Computed values

ruthenium in P63/mmc, substitutional-interstitial W-C pair (W on the Ru site), supercell, N_sites = 96
functional: RPBE on rescaled r²SCAN geometries
remark: not checked against measurements; may not be converged with the k-mesh; only an order of magnitude, with no vibrational entropy
log10 of the equilibrium pairing constant (the pairs' concentration over the product of the lone atoms', all per host atom, in dilute solution at 100 °C): 2.6
log10 of the equilibrium pairing constant (the pairs' concentration over the product of the lone atoms', all per host atom, in dilute solution at 400 °C): 1.9